Simulation summary

[r²SCAN] InGa5As6 (space group R3): density = 5.345 g/cm³, average nearest-neighbour interatomic distance = 2.466 angstrom, cell length a = 7.008 angstrom, lattice parameter c = 20.01 angstrom, average As-site bond length (4 nearest neighbors) = 2.487 angstrom
[HSE] LaPdAs (space group F-43m): density = 7.435 g/cm³, average nearest-neighbour interatomic distance = 2.853 angstrom, cell length a = 6.589 angstrom, average As-site bond length (4 nearest neighbors) = 2.853 angstrom
[r²SCAN] SnPt3Ge2 (space group P6/mmm): density = 12.45 g/cm³, average nearest-neighbour interatomic distance = 2.602 angstrom, cell length a = 5.925 angstrom, lattice parameter c = 3.727 angstrom, average Pt-site bond length (10 nearest neighbors) = 2.789 angstrom
[r²SCAN] Ba3Ca4O7 (space group Immm): density = 4.720 g/cm³, average nearest-neighbour interatomic distance = 2.468 angstrom, cell length a = 3.616 angstrom, b = 5.184 angstrom, lattice parameter c = 25.69 angstrom, average Ca-site bond length (6 nearest neighbors) = 2.545 angstrom
[r²SCAN] Pd7Ir (space group Fm-3m): density = 13.17 g/cm³, average nearest-neighbour interatomic distance = 2.754 angstrom, cell length a = 7.790 angstrom, average Ir-site bond length (12 nearest neighbors) = 2.754 angstrom
[r²SCAN] V5RuGa2 (space group P-4m2): density = 7.728 g/cm³, average nearest-neighbour interatomic distance = 2.430 angstrom, cell length a = 4.711 angstrom, lattice parameter c = 4.794 angstrom, average Ga-site bond length (12 nearest neighbors) = 2.649 angstrom
[r²SCAN] CuZn2Si (space group Pmm2): density = 6.764 g/cm³, average nearest-neighbour interatomic distance = 2.590 angstrom, cell length a = 2.595 angstrom, b = 4.283 angstrom, lattice parameter c = 4.912 angstrom, average Si-site bond length (12 nearest neighbors) = 2.683 angstrom
[GGA-PBEsol] PtIn2 (space group I4/mcm): density = 11.69 g/cm³, average nearest-neighbour interatomic distance = 2.811 angstrom, cell length a = 6.620 angstrom, lattice parameter c = 5.505 angstrom, average Pt-site bond length (10 nearest neighbors) = 2.823 angstrom; vs lab value: PtIn2 (damiaoite, Fm-3m): density = 10.94 g/cm³
[r²SCAN] Hf4W (space group I4/m): density = 14.24 g/cm³, average nearest-neighbour interatomic distance = 2.824 angstrom, cell length a = 7.836 angstrom, lattice parameter c = 3.410 angstrom, average Hf-site bond length (14 nearest neighbors) = 3.232 angstrom
[r²SCAN] NbRuAl2 (space group P4/mmm): density = 6.871 g/cm³, average nearest-neighbour interatomic distance = 2.620 angstrom, cell length a = 2.973 angstrom, lattice parameter c = 6.782 angstrom, average Ru-site bond length (8 nearest neighbors) = 2.530 angstrom
[r²SCAN] CsSrInBr6 (space group P312): density = 3.481 g/cm³, average nearest-neighbour interatomic distance = 2.848 angstrom, cell length a = 7.517 angstrom, lattice parameter c = 7.942 angstrom, mean radius of the first coordination shell around the bromine site = 2.705 angstrom
[r²SCAN] PdCuAsS (space group P4/nmm): density = 5.556 g/cm³, average nearest-neighbour interatomic distance = 2.381 angstrom, cell length a = 4.340 angstrom, lattice parameter c = 8.791 angstrom, average S-site bond length (4 nearest neighbors) = 2.302 angstrom
[r²SCAN] BeZn2S2Te (space group Imm2): density = 4.472 g/cm³, average nearest-neighbour interatomic distance = 2.313 angstrom, cell length a = 3.852 angstrom, b = 3.890 angstrom, lattice parameter c = 16.43 angstrom, average Be-site bond length (4 nearest neighbors) = 2.315 angstrom
[r²SCAN] Ti4RhAu7 (space group C2/m): density = 13.84 g/cm³, average nearest-neighbour interatomic distance = 2.804 angstrom, cell length a = 8.283 angstrom, b = 7.934 angstrom, lattice parameter c = 6.436 angstrom, angle between the a and c axes of the conventional cell = 108.3 deg
[r²SCAN] magnesium metastannate (MgSnO3) (space group Cmcm): density = 5.866 g/cm³, average nearest-neighbour interatomic distance = 2.060 angstrom, cell length a = 2.997 angstrom, b = 9.777 angstrom, lattice parameter c = 7.382 angstrom, mean separation ⟨d⟩ between tin and its 6 closest neighbors = 2.071 angstrom
[r²SCAN] ordered ZnSe0.5Te0.5 (space group Pmmn): density = 6.619 g/cm³, average nearest-neighbour interatomic distance = 2.671 angstrom, cell length a = 3.853 angstrom, b = 5.565 angstrom, lattice parameter c = 7.895 angstrom, average Zn-site bond length (6 nearest neighbors) = 2.769 angstrom
[r²SCAN] ordered In0.6Al0.4Sb (space group Imm2): density = 5.110 g/cm³, average nearest-neighbour interatomic distance = 2.724 angstrom, cell length a = 4.525 angstrom, b = 22.61 angstrom, lattice parameter c = 6.399 angstrom, average Sb-site bond length (4 nearest neighbors) = 2.772 angstrom
[r2SCAN+rVV10] HfV2S2Se4 (space group P3m1): density = 5.760 g/cm³, average nearest-neighbour interatomic distance = 2.499 angstrom, cell length a = 3.506 angstrom, lattice parameter c = 17.89 angstrom, average V-site bond length (6 nearest neighbors) = 2.491 angstrom
[r²SCAN] HfCr5Ga2 (space group P-4m2): density = 9.114 g/cm³, average nearest-neighbour interatomic distance = 2.323 angstrom, cell length a = 4.735 angstrom, lattice parameter c = 4.697 angstrom, average Hf-site bond length (2 nearest neighbors) = 2.349 angstrom
[r²SCAN] Cu5In (space group P2/m): density = 9.184 g/cm³, average nearest-neighbour interatomic distance = 2.552 angstrom, mean separation ⟨d⟩ between indium and its 12 closest neighbors = 2.683 angstrom
[r2SCAN+D3(BJ)] ordered FeTaTe0.5Se2.5 (space group Pm) (remark: not the ground state): density = 7.193 g/cm³, average nearest-neighbour interatomic distance = 2.495 angstrom, cell length a = 7.123 angstrom, b = 3.547 angstrom, lattice parameter c = 9.591 angstrom, angle between the a and c axes of the conventional cell = 108.4 deg
[r²SCAN] InGaNAs (space group Pm): density = 5.977 g/cm³, average nearest-neighbour interatomic distance = 2.171 angstrom, cell length a = 6.543 angstrom, b = 3.698 angstrom, lattice parameter c = 6.683 angstrom, angle between the a and c axes of the conventional cell = 110.0 deg
[r²SCAN] Nb4N4SO3 (space group P1): density = 5.994 g/cm³, average nearest-neighbour interatomic distance = 2.020 angstrom, cell length a = 5.170 angstrom, b = 5.203 angstrom, lattice parameter c = 5.325 angstrom, mean separation ⟨d⟩ between oxygen and its 3 closest neighbors = 2.140 angstrom
[r²SCAN] CuPb2As3 (space group Cc): density = 7.082 g/cm³, average nearest-neighbour interatomic distance = 2.496 angstrom, cell length a = 7.418 angstrom, b = 12.78 angstrom, lattice parameter c = 7.402 angstrom, angle between the a and c axes of the conventional cell = 110.0 deg
[HSE] GaSb2O4Br (space group P4/mmm): density = 6.414 g/cm³, average nearest-neighbour interatomic distance = 2.285 angstrom, cell length a = 3.627 angstrom, lattice parameter c = 8.996 angstrom, average Ga-site bond length (8 nearest neighbors) = 2.194 angstrom
[r²SCAN] Ni3PtN (space group Pm-3m): density = 11.99 g/cm³, average nearest-neighbour interatomic distance = 2.038 angstrom, cell length a = 3.764 angstrom, average Ni-site bond length (2 nearest neighbors) = 1.882 angstrom
[r²SCAN] La3Zn3Si2Ge (space group R32): density = 5.997 g/cm³, average nearest-neighbour interatomic distance = 2.711 angstrom, cell length a = 7.325 angstrom, lattice parameter c = 13.26 angstrom, mean separation ⟨d⟩ between silicon and its 3 closest neighbors = 2.423 angstrom, mean separation ⟨d⟩ between germanium and its 3 closest neighbors = 2.479 angstrom
[r²SCAN] MgPb5ZnTe7 (space group R3m): density = 5.793 g/cm³, average nearest-neighbour interatomic distance = 2.925 angstrom, cell length a = 4.483 angstrom, lattice parameter c = 99.76 angstrom, average Pb-site bond length (4 nearest neighbors) = 3.184 angstrom
[HSE] Rb4ClBr3 (space group Pm-3m), -1.2% uniaxial strain along [110]: density = 3.126 g/cm³, average nearest-neighbour interatomic distance = 3.444 angstrom, shortest center-to-vertex distance in the Cl coordination polyhedron = 3.444 angstrom, distance from chlorine to the furthest atom in its first coordination sphere = 3.455 angstrom, mean lateral strain ε_lat = 0.382 %
[HSE] ScLiO2 (space group R-3m): density = 2.787 g/cm³, average nearest-neighbour interatomic distance = 1.853 angstrom, cell length a = 3.199 angstrom, lattice parameter c = 16.92 angstrom, mean separation ⟨d⟩ between lithium and its 2 closest neighbors = 1.761 angstrom
[GGA-PBEsol] Ga3C (space group R-3m): density = 6.501 g/cm³, average nearest-neighbour interatomic distance = 2.304 angstrom, cell length a = 3.186 angstrom, lattice parameter c = 19.28 angstrom, mean radius of the first coordination shell around the gallium site = 2.712 angstrom
[r²SCAN] zinc-blende ZnS (space group F-43m), -2% uniaxial strain along [001]: density = 4.156 g/cm³, average nearest-neighbour interatomic distance = 2.330 angstrom, shortest center-to-vertex distance in the S coordination polyhedron = 2.330 angstrom, distance from sulfur to the furthest atom in its first coordination sphere = 2.330 angstrom, mean lateral strain ε_lat = 0.762 %; vs lab value: unstrained ZnS (F-43m): density = 4080 kg/m³, or 4.08 g/cm³ (polycrystal, standard CVD)